DFT results

According to WC, rhombohedral In4GaP3Sb2 (R3m) ((11-20) in-plane biaxial strain of -1.5%) has a theoretical band gap of 0.00 eV.
As measured, MgF2 (P42/mnm) has a band gap of 12.0 eV. According to HSE06@PBE, fluorite-type MgF2 has a theoretical band gap of 8.35 eV.
According to PBEsol, orthorhombic Ni2AuIn3 (Cccm) (5 GPa) has a theoretical band gap of 0.00 eV.
According to vdW-DF-cx, monoclinic In2GaN3 (Cm) (remark: doubtful: the gap is so narrow that the bands may be crossed or inverted) has a theoretical band gap of 0.09 eV.